YCoS3 [Pm-3m] by GGA-PBEsol => volumetric mass density 4.742 g/cm3, average nearest-neighbor distance 2.385 Å, a-axis lattice constant 4.405 Å, mean bond length between the Co site and its 6 nearest neighbours 2.202 Å
NaICl2 [R-3m] by DFT-LDA => volumetric mass density 3.364 g/cm3, average nearest-neighbor distance 2.679 Å, a-axis lattice constant 5.347 Å, unit cell dimension c 13.21 Å, mean bond length between the Na site and its 8 nearest neighbours 3.277 Å
VTiO4 [Cmmm] by GGA-PBEsol => volumetric mass density 4.488 g/cm3, average nearest-neighbor distance 1.920 Å, a-axis lattice constant 6.441 Å, length of lattice vector b 6.502 Å, unit cell dimension c 2.877 Å, mean bond length between the V site and its 6 nearest neighbours 1.918 Å
MoSnSe4 [P-6m2] by PBE+D3(BJ) => volumetric mass density 6.616 g/cm3, average nearest-neighbor distance 2.643 Å, a-axis lattice constant 3.508 Å, unit cell dimension c 12.49 Å, mean bond length between the Sn site and its 6 nearest neighbours 2.705 Å
VTaO4 [P-4m2] by GGA-PBEsol => volumetric mass density 8.334 g/cm3, average nearest-neighbor distance 1.991 Å, a-axis lattice constant 3.431 Å, unit cell dimension c 5.007 Å, mean bond length between the V site and its 4 nearest neighbours 2.007 Å
PbGeAs2 [R3m] by PBE+D3(BJ) => volumetric mass density 5.946 g/cm3, average nearest-neighbor distance 2.528 Å, a-axis lattice constant 3.978 Å, unit cell dimension c 26.27 Å, mean bond length between the Ge site and its 4 nearest neighbours 2.507 Å
Cs2CuF6 [Fm-3m], under biaxial strain of -3% in the (001) plane by GGA-PBEsol => volumetric mass density 4.314 g/cm3, average nearest-neighbor distance 2.109 Å
SnO2 [P2_13] by DFT-LDA => volumetric mass density 4.360 g/cm3, a-axis lattice constant 7.715 Å [lab value: SnO2 (cassiterite, P42/mnm): density = 6.993 g/cm³]